ωB97M-V//ωB97X-D3(BJ) predicts that the gas-phase dissociation RuMeCl2 → RuMeCl + Cl (remark: not checked against measurements; a ground state's spin is unsure) has a bond dissociation energy (BDE) at 0 K of 3.60 eV. B2GP-PLYP-D3(BJ)//ωB97X-D3(BJ) predicts that the unimolecular decomposition of RuH2F2(g) to RuHF2(g) and H(g) (remark: not checked against measurements) has a bond dissociation energy (BDE) at 0 K of 2.35 eV. ωB97M-V//ωB97X-D3(BJ) predicts that the unimolecular decomposition of AsFBr2(g) to AsBr2(g) and F(g) (remark: not checked against measurements) has a bond dissociation energy (BDE) at 0 K of 4.41 eV. PBE0-D3(BJ)//ωB97X-D3(BJ) predicts that the gas-phase dissociation Ge(dmamp) → Ge + dmamp (dmamp: 1-dimethylamino-2-methyl-2-propoxo) (remark: not checked against measurements; an atom's spin-orbit lowering may be too small) has a bond dissociation energy (BDE) at 0 K of 4.14 eV.